Calculated properties

| Compound | Space group | Method | Density [g/cm³] | Mean distance to the nearest neighbour [Å] | Lattice constant a [Å] | Lattice constant c [Å] | Mean distance from Sr to its 8 nearest neighbours [Å] |
|---|---|---|---|---|---|---|---|
| SrO10 | P4/mcc | PBE+D3(BJ) | 2.899 | 1.392 | 5.683 | 8.781 | 2.611 |